crystal & symmetry & theory & remark & magnetization M [μ_B/atom] \\
\hline
U2Ir3Ga & P63/mmc & r2SCAN meta-GGA & - & 0.6 \\
Hf3SnN & Cmcm & DFT (PBEsol) & - & 0.0 \\
Ta3Ir5 & Cmmm & r²SCAN+rVV10 & - & 0.0 \\
Ba4Mg & I4/mmm & DFT (PBEsol) & - & 0.0 \\
CdTeI & C2/m & r2SCAN meta-GGA & - & 0.0 \\
Mg3ZnO4 & Pm-3m & HSE06 hybrid DFT & - & 0.0 \\
La2CdO4 & Fd-3m & r2SCAN meta-GGA & - & 0.0 \\
Cu3MgO4 & P42/m & r²SCAN+U & - & 0.0 \\
Mn2RhSn3 & Cmmm & r2SCAN meta-GGA & - & 0.0 \\
In2SnSe & I-42d & r2SCAN meta-GGA & - & 0.0 \\
HfB & Cmcm & r2SCAN meta-GGA & - & 0.0 \\
InNbO4 & P2/c & HSE06 hybrid DFT & - & 0.0 \\
Li2PdO3 & C2/m & r2SCAN meta-GGA & - & 0.0 \\
BaCaCoN2 & C2/m & r2SCAN meta-GGA & - & 0.0 \\
Pm2SiO4Se & Pbcm & r2SCAN meta-GGA & 4f moments left out & 0.0 \\
Cr8O21 & P1 & r2SCAN meta-GGA & - & 0.0 \\